First-principles data

crystal & space group & case & method & remark & highest zone-center phonon [cm⁻¹] \\
\hline
ordered Sc$_{0.25}$Al$_{0.25}$Ga$_{0.5}$N & Pm & - & PET-OMat-S+D3(BJ) (machine-learned potential) & without LO-TO splitting & 697 \\
YAlPAs & R3m & on the lattice of InAlPAs & PET-OMAD-S (machine-learned potential) & without LO-TO splitting & 450 \\
CuZn2InSe4 & I-42m & at 0.5 GPa & GGA-PBE & without LO-TO splitting & 210 \\
Cr$_{3}$GaO & Pm$\bar{3}$m & at 15 GPa & r²SCAN & without LO-TO splitting & 632 \\
GeZrO3 & Pm-3m & - & SevenNet-0 (machine-learned potential) & without LO-TO splitting & 614 \\
ScInN2 & P3m1 & +3.6% biaxial strain in the (0001) plane & GGA-PBE & without LO-TO splitting & 515 \\
ordered Ga$_{0.5}$Al$_{0.5}$P & P$\bar{4}$m2 & - & GFN1-xTB (tight binding) & without LO-TO splitting & 369 \\
InGa2N3 & I-4m2 & -1% biaxial strain in the (001) plane & CHGNet 0.3.0 (machine-learned potential) & without LO-TO splitting & 579 \\